Calculated properties

BaSrSi (F-43m, cubic)
functional: vdW-DF2
B<sub>0</sub>: 24 GPa

BaAg<sub>2</sub>HfSe<sub>3</sub>S (P1, triclinic)
functional: HSE06
theoretical smallest direct gap: 2.215 eV

InGe<sub>2</sub>Sb (I-42d, tetragonal)
functional: r2SCAN
average nearest-neighbor distance: 2.659 Å
lattice parameter a: 6.165 Å
c lattice constant: 12.27 Å
In-site bond length averaged over the 4 nearest neighbours: 2.653 Å

KBeP (P-6m2)
functional: PBEsol
remark: without LO-TO splitting
highest-frequency Γ mode without LO–TO splitting: 613 cm⁻¹

fluorite-type NiSi<sub>2</sub>, shear strain of +6.75% between the [110] and [001] directions
functional: PBEsol
theoretical energy gap: 0.00 eV

Cu<sub>2</sub>SnS<sub>3</sub> (Cc, monoclinic), +1% [001] uniaxial strain
functional: r2SCAN
remark: without LO-TO splitting
highest-frequency Γ mode without LO–TO splitting: 353 cm⁻¹

Ca<sub>3</sub>AlGa<sub>2</sub>Si<sub>2</sub>TaO<sub>14</sub> (C2, monoclinic)
functional: SevenNet-0 (machine-learned potential)
formation energy: -2.82 eV/atom

Al<sub>8</sub>As<sub>7</sub>N (F-43m, cubic)
functional: r2SCAN
maximum phonon frequency at Γ (simulation cell): 436.5 cm⁻¹
energy of mixing ΔE<sub>mix</sub> (reference states: AlAs and AlN, both in space group F-43m): 162.8 meV atom⁻¹

Sr2MnMgO2Se2 (Cm)
functional: PET-OMat-S (machine-learned potential)
volume per atom: 22.4 Å³ per atom

Cd<sub>2</sub>Zr<sub>3</sub>O<sub>8</sub> (C2/m, monoclinic), -0.8% [001] uniaxial strain
functional: r2SCAN
theoretical smallest direct gap: 3.968 eV

Gd2Ni2Sn (Immm)
functional: PBEsol
remark: without LO-TO splitting
highest-frequency Γ mode without LO–TO splitting: 198 cm⁻¹

Mg<sub>4</sub>CdZnO<sub>6</sub> (P-3m1, trigonal)
functional: WC
remark: doubtful: it includes the strain energy of another functional's geometry
formation energy: -2.43 eV/atom

Sc6InBi2S3 (C2/m)
functional: r2SCAN
density of states N(E) averaged over approximately E<sub>F</sub> ± 0.4 eV: 0.609 states/eV per atom

YScPdPt (Amm2, orthorhombic)
functional: r2SCAN
volume per atom: 20.5 Å³ per atom

CdAlPSe (R3m, rhombohedral)
functional: PET-OMAD-S (machine-learned potential)
B<sub>0</sub>: 66 GPa

SrAgIn (Imm2), -2.25% biaxial strain in the (001) plane, other dimensions held
functional: HSE06
theoretical energy gap: 0.00 eV